r²SCAN predicts that As$_{3}$Hg$_{2}$Li$_{5}$Se$_{12}$ (space group Pc) has a net moment of 0.0 μB per atom. GGA-PBEsol gives Fe$_{2}$MnSi$_{5}$Y$_{2}$ (space group P4/mnc) a net moment of 0.1 μB per atom. r²SCAN+rVV10 predicts that As$_{4}$ClLiO$_{6}$ (space group R$\bar{3}$m) has a net moment of 0.0 μB per atom. r²SCAN predicts that rubidium hexafluoronickelate(IV) (space group Fm$\bar{3}$m) has a net moment of 0.0 μB per atom. r²SCAN+rVV10 gives alpha-lanthanum metaborate a net moment of 0.0 μB per atom. r²SCAN gives B$_{4}$NbV (space group Immm) a net moment of 0.0 μB per atom. r²SCAN predicts that Mg$_{2}$NiPb$_{3}$Sc$_{3}$ (space group P6$_{3}$/mcm) has a net moment of 0.0 μB per atom. GGA-PBE gives zinc disulfate (space group C2) a net moment of 0.0 μB per atom. r²SCAN predicts that nickel orthotellurate (space group R$\bar{3}$) has a net moment of 0.0 μB per atom. r²SCAN+U gives Mo$_{3}$O$_{6}$V (space group R32) a net moment of 0.0 μB per atom. r²SCAN gives CuEuSi (space group Pnma) a net moment of 0.0 μB per atom. r²SCAN+rVV10 gives Bi2InO3I3 (space group Pmmn) a net moment of 0.0 μB per atom. r²SCAN gives LaReO4(SO4) (space group I-4m2) a net moment of 0.0 μB per atom. HSEsol predicts that KAu3S2 (space group P-3m1) has a net moment of 0.0 μB per atom. r²SCAN gives Ru$_{3}$Ta (space group Fm$\bar{3}$m) a net moment of 1.0 μB per atom. r²SCAN+rVV10 predicts that BiCsNa$_{2}$ (space group Pmmn) has a net moment of 0.0 μB per atom. GGA-PBE gives Bi2WBr2 (space group I4/mmm) a net moment of 0.0 μB per atom. r²SCAN+rVV10 predicts that MnNbO$_{6}$V$_{2}$ (space group R3) has a net moment of 0.0 μB per atom. r²SCAN gives Au$_{9}$Ir$_{3}$Li$_{4}$ (space group I4/mmm) a net moment of 0.0 μB per atom. r²SCAN gives CdGe$_{2}$O$_{7}$Sr$_{2}$ (space group C2/c) a net moment of 0.0 μB per atom. r²SCAN predicts that CaBiAlO4 (space group I4mm) has a net moment of 0.0 μB per atom. GGA-PBE predicts that B$_{7}$Ta$_{3}$ (space group C2/m) has a net moment of 0.0 μB per atom. GGA-PBE gives γ-manganese selenide a net moment of 0.0 μB per atom. GGA-PBE gives CdTi$_{4}$Zn (space group P4/mmm) a net moment of 0.0 μB per atom. GGA-PBE gives Hf$_{4}$Ni$_{3}$Zr$_{2}$ (space group I4/mcm) a net moment of 0.0 μB per atom. vdW-DF3-opt2 predicts that Au3SBr (space group R3m) has a net moment of 0.0 μB per atom. r²SCAN gives Ag2ZnTe2 (space group P42/nmc) a net moment of 0.0 μB per atom. r²SCAN gives HfK$_{2}$S$_{3}$ (space group Cmc2$_{1}$) a net moment of 0.0 μB per atom. r²SCAN predicts that Li2CoOSe (space group Pmma) has a net moment of 0.0 μB per atom. r²SCAN predicts that BaCoS2 (space group Pmmn) has a net moment of 0.0 μB per atom. r²SCAN+rVV10 gives CsRbTe3 (space group Cmc21) a net moment of 0.0 μB per atom. r²SCAN+rVV10 gives Cl$_{2}$SeSr$_{2}$ (space group P$\bar{3}$m1) a net moment of 0.0 μB per atom.